Calculated properties

r2SCAN + spin-orbit coupling gives conduction electrons in cubic spinel Ga2O4Zn a maximum S²σ/τ at 300 K of 2.1 ×10¹⁰ W/(m K² s), a maximum S²σ/τ at 600 K of 5.9 ×10¹⁰ W/(m K² s) and a maximum S²σ/τ at 900 K of 11 ×10¹⁰ W/(m K² s).

r2SCAN+U and HSE06 gives AlFeO4Zn in Imma, No. 74 an ε∞ of 3.94, an ε_ion of 7.55, an index of refraction of 1.99, an optical birefringence of 0.096, a below-gap reflectance of 0.109 and an αel of 8.35 Å³ per formula unit.

r2SCAN gives Al2CaGe2O8 in P-3, No. 147 (absolute temperature 600 K) a lattice thermal conductivity along the a axis of 3.4 W/m·K, a κph ∥ b of 3.4 W/m·K and a lattice thermal conductivity along [001] of 2.5 W/m·K.

r2SCAN predicts that ErBO3 in C2/c has an rms displacement of O along the a axis at 298 K of 0.070 Å, an RMS atomic displacement (O, b axis, 298 K) of 0.070 Å and an rms thermal displacement of O atoms parallel to c at 298 K of 0.066 Å.